DFT results

- 4H-SiC in P63mc, Co on Si's site, 4H polytype, charge -1, spin 2, on the hexagonal site of Si, about Cs symmetry, nucleus: Co with 4 C at 1.98 to 2.00 Å, part of the defect and with the most spin: DD-PBE0 on HSE06 geometries (remark: not checked against measurements; the ground state is unsure; rough, as it's sensitive to the k-mesh) e²Qq/h (⁵⁹Co) 181 MHz
- diamond cubic Si in No. 227, cobalt on a lattice site, charge -1, spin 1, about Cs symmetry, nucleus: Co with 4 Si at 2.31 to 2.33 Å, part of the defect and with the most spin: PBEsol on HSE06 geometries (remark: not checked against measurements) e²Qq/h (⁵⁹Co) 44.0 MHz
- β-Ga₂O₃, cobalt replacing gallium, charge +1, spin 1/2, on the Ga site with 6 O at a mean 2.00 Å, about Cs symmetry, nucleus: Co with 6 O at 1.84 to 1.95 Å, part of the defect and with the most spin: HSE (remark: not checked against measurements) e²Qq/h (⁵⁹Co) -129 MHz, asymmetry parameter η 0.44
- wurtzite ZnO in No. 186, cobalt replacing zinc, charge +1, spin 2, about Cs symmetry, nucleus: Co with 4 O at 1.86 to 1.89 Å, part of the defect and with the most spin: HSE (remark: not checked against measurements) e²Qq/h (⁵⁹Co) 216 MHz, asymmetry parameter η 0.04